Calculated properties

ferroelectric orthorhombic hafnium(IV) oxide, Zr–N defect pair (ZrHf–NO), charge 0, spin 1/2, on the O site with 3 Hf at a mean 2.10 Å, about C1 symmetry, nucleus: O with 4 Hf at 2.12 to 2.26 Å, 2.8 Å from the atom with the most spin by HSE06 (remark: the electron may be partly the host's own) -> integrated p spin density inside the atomic PAW sphere 0.019 electrons